compound & space group & measured & method & result \\
\hline
CsTaMoO₆ & Ima2 & - & r2SCAN meta-GGA & D_calc 5.90 g/cm3; E_hull (compound itself excluded from the hull) -32 meV/atom; cohesive energy Ec 6.09 eV per atom \\
Rh2Pt & Pnma & - & r2SCAN meta-GGA & D_calc 15.59 g/cm3; E_hull (compound itself excluded from the hull) 3 meV/atom; cohesive energy Ec 5.52 eV per atom; DOS(EF) 1.53 per eV per atom \\
LiAlO2 & P41212 & density = 2.56 g/cm³ (γ, theoretical density) & r²SCAN+rVV10 & D_calc 2.66 g/cm3; E_hull (compound itself excluded from the hull) 31 meV/atom; cohesive energy Ec 5.75 eV per atom \\
SbO(OH) & P2₁ & - & r²SCAN+D4 & D_calc 4.97 g/cm3; E_hull (compound itself excluded from the hull) 8 meV/atom \\
FeAuSe₂ & I-42d & - & r2SCAN meta-GGA & D_calc 7.25 g/cm3; cohesive energy Ec 3.47 eV per atom \\
Nb₄NiSi & I422 & - & r2SCAN meta-GGA & D_calc 7.95 g/cm3; cohesive energy Ec 6.28 eV per atom; DOS(EF) 0.825 per eV per atom \\
K₂NaAlAs₂ & Ibam & density = 2.85 g/cm³ (orthorhombic, X-ray density) & r²SCAN+rVV10 & D_calc 2.89 g/cm3; E_hull (compound itself excluded from the hull) -64 meV/atom; cohesive energy Ec 2.87 eV per atom \\
α-germanium(II) sulfide & - & density = 4.24 g/cm³ (orthorhombic, single crystal, calculated from X-ray cell), cohesive energy = 715 kJ/mol, or 3.71 eV per atom (heats of formation) & r²SCAN+rVV10 & D_calc 4.12 g/cm3; E_hull (compound itself excluded from the hull) 20 meV/atom; cohesive energy Ec 3.85 eV per atom \\
LaSbPo & P2₁/m & - & r²SCAN+rVV10 & D_calc 8.01 g/cm3; E_hull (compound itself excluded from the hull) -84 meV/atom; cohesive energy Ec 4.46 eV per atom; DOS(EF) 0.16 per eV per atom \\
Y₅Ru₂Ge & I4/mcm & - & r2SCAN meta-GGA & D_calc 6.14 g/cm3; cohesive energy Ec 5.12 eV per atom; DOS(EF) 0.804 per eV per atom \\
Mg₂P₂Se₆ & P-31m & - & r²SCAN+rVV10 & D_calc 4.03 g/cm3; E_hull (compound itself excluded from the hull) -91 meV/atom; cohesive energy Ec 3.42 eV per atom \\
BaPd₃In₂ & P6mm & - & r2SCAN meta-GGA & D_calc 8.62 g/cm3; E_hull (compound itself excluded from the hull) -43 meV/atom; cohesive energy Ec 3.90 eV per atom; DOS(EF) 0.28 per eV per atom \\